First-principles data

Compound & Space group & Functional & Result \\
\hline
Rh$_{5}$Zn & C2/m & r2SCAN meta-GGA & interband imaginary permittivity ε″ at 0.5 eV 228; interband imaginary permittivity ε″ at 0.75 eV 138; interband imaginary permittivity ε″ at 1 eV 93; interband imaginary permittivity ε″ at 1.25 eV 60; interband imaginary permittivity ε″ at 1.5 eV 45; interband imaginary permittivity ε″ at 2 eV 24 \\
NPdVZr$_{2}$ & P4/mmm & r2SCAN meta-GGA & interband imaginary permittivity ε″ at 0.5 eV 41; interband imaginary permittivity ε″ at 0.75 eV 36; interband imaginary permittivity ε″ at 1 eV 26; interband imaginary permittivity ε″ at 1.25 eV 19; interband imaginary permittivity ε″ at 1.5 eV 22; interband imaginary permittivity ε″ at 2 eV 21 \\
SrPdCu & Imma & r2SCAN meta-GGA & interband imaginary permittivity ε″ at 0.5 eV 26; interband imaginary permittivity ε″ at 0.75 eV 37; interband imaginary permittivity ε″ at 1 eV 53; interband imaginary permittivity ε″ at 1.25 eV 39; interband imaginary permittivity ε″ at 1.5 eV 19; interband imaginary permittivity ε″ at 2 eV 16 \\
GaMg$_{6}$Zn & I4/mmm & r2SCAN meta-GGA & interband imaginary permittivity ε″ at 3 eV 3.7; interband imaginary permittivity ε″ at 5 eV 0.95 \\
AuCaSi$_{2}$Zn & I$\bar{4}$m2 & r2SCAN meta-GGA & interband imaginary permittivity ε″ at 3 eV 23; interband imaginary permittivity ε″ at 5 eV 6.6 \\
TaZn & P4/mmm & r2SCAN meta-GGA & interband imaginary permittivity ε″ at 0.5 eV 50; interband imaginary permittivity ε″ at 0.75 eV 40; interband imaginary permittivity ε″ at 1 eV 32; interband imaginary permittivity ε″ at 1.25 eV 28; interband imaginary permittivity ε″ at 1.5 eV 25; interband imaginary permittivity ε″ at 2 eV 21 \\
CHf$_{4}$NZn$_{2}$ & P$\bar{3}$m1 & r2SCAN meta-GGA & interband imaginary permittivity ε″ at 3 eV 12; interband imaginary permittivity ε″ at 5 eV 5.3 \\
CeYSeS & R3m & r2SCAN meta-GGA & interband imaginary permittivity ε″ at 0.5 eV 67; interband imaginary permittivity ε″ at 0.75 eV 44; interband imaginary permittivity ε″ at 1 eV 30; interband imaginary permittivity ε″ at 1.25 eV 15; interband imaginary permittivity ε″ at 1.5 eV 9.9; interband imaginary permittivity ε″ at 2 eV 5.2 \\
Mo$_{6}$VW$_{5}$ & Immm & r2SCAN meta-GGA & interband imaginary permittivity ε″ at 0.5 eV 22; interband imaginary permittivity ε″ at 0.75 eV 26; interband imaginary permittivity ε″ at 1 eV 29; interband imaginary permittivity ε″ at 1.25 eV 29; interband imaginary permittivity ε″ at 1.5 eV 30; interband imaginary permittivity ε″ at 2 eV 24 \\
Au$_{2}$Ca$_{8}$Ni & C2/m & r2SCAN meta-GGA & interband imaginary permittivity ε″ at 3 eV 2.8; interband imaginary permittivity ε″ at 5 eV 2.8 \\
Ga$_{2}$Mg$_{9}$Zn & P4/mmm & r2SCAN meta-GGA & interband imaginary permittivity ε″ at 0.5 eV 100; interband imaginary permittivity ε″ at 0.75 eV 47; interband imaginary permittivity ε″ at 1 eV 40; interband imaginary permittivity ε″ at 1.25 eV 53; interband imaginary permittivity ε″ at 1.5 eV 36; interband imaginary permittivity ε″ at 2 eV 14 \\
Ba$_{2}$PdPtZn$_{6}$ & Fm$\bar{3}$m & r2SCAN meta-GGA & interband imaginary permittivity ε″ at 0.5 eV 11; interband imaginary permittivity ε″ at 0.75 eV 30; interband imaginary permittivity ε″ at 1 eV 7.2; interband imaginary permittivity ε″ at 1.25 eV 3.4; interband imaginary permittivity ε″ at 1.5 eV 6.4; interband imaginary permittivity ε″ at 2 eV 13 \\